First-principles data

Ta5B6 in Cmmm, neutral vacancy on the B sublattice, 4j site at (0, 0.46, 0.5), B-rich conditions by r2SCAN -> formation energy before geometry optimization 1.02 eV, change in net magnetic moment 0.0 μ_B
zinc-blende GaSb in F-43m, Ga on Sb's site next to a vacancy of Sb by r2SCAN (remark: Ga_Sb–v_Sb(-3) can rearrange into a lower defect; the host may rearrange around Ga_Sb–v_Sb(-3); Ga_Sb–v_Sb can rearrange into a lower defect; v_Sb(-1) can rearrange into a lower defect; v_Sb can rearrange into a lower defect) -> association energy for Ga(Sb)′′ + V(Sb)′ -> (Ga(Sb)–V(Sb))′′′ (positive = bound) 0.10 eV